DFT results

When bis(ethylcyclopentadienyl)ruthenium adsorbed on a full inhibitor layer of acetic acid (bound by AcOH + OH* → C2H3O2* + H2O; 6.7 per nm²) on OH-terminated amorphous HfO2 (6.7 OH nm⁻²) (1.19 nm² cell, gas at 10 Pa) is calculated with transition-state theory on HSE06-D3(BJ)//r²SCAN+rVV10 (remark: not checked against measurements; one patch of a glass that a learned potential made; with estimated vibrations), the log10 of the equilibrium fractional coverage by the intact molecule at 250 °C, ignoring reactions is -7.8.